Simulation summary

GGA-PBEsol run on AgZnPO4 in I-4, +0.8% biaxial strain in the (001) plane finished: static permittivity = 7.2
r²SCAN run on zincblende MgSe finished: static permittivity = 6.7
GGA-PBEsol run on CaGa2SiN4 in I-42m, at 6 GPa finished: static permittivity = 11.9
GGA-PBEsol run on Cs4AuAgAs2 in C2/m (remark: doubtful) finished: static permittivity = 13.5
GGA-PBEsol run on RbTaSCl4 in C2 finished: static permittivity = 8.0
GGA-PBEsol run on Ca2NI in P63/mmc finished: static permittivity = 14.8
r²SCAN run on SrPdCl6 in R-3m (remark: doubtful) finished: static permittivity = 10.6
SG4 run on RbTaF6 in Fm-3m, +1% uniaxial strain along [001] finished: static permittivity = 3.7
GGA-PBEsol run on Na2Ca2AsP in P-4m2 finished: static permittivity = 10.4
r2SCAN+D3(BJ)-ATM run on Cs2OsO2F4 in C2/m finished: static permittivity = 7.1
GGA-PBEsol run on CaF2 in Fm-3m finished: static permittivity = 8.1; vs observed: static permittivity = 6.8 (fluorite, 298 K, colourless)
GGA-PBEsol run on Rb2HOBr in P21/m finished: static permittivity = 6.6
GGA-PBEsol run on KScSe2 in R-3m finished: static permittivity = 15.1
GGA-PBEsol run on BiSbIn2O6 in Pmn2_1, -1% uniaxial strain along [001] finished: static permittivity = 49.4
GGA-PBEsol run on Na3SeO4H in P-43m finished: static permittivity = 7.6
GGA-PBEsol run on SrBeSbH in P3m1 finished: static permittivity = 14.1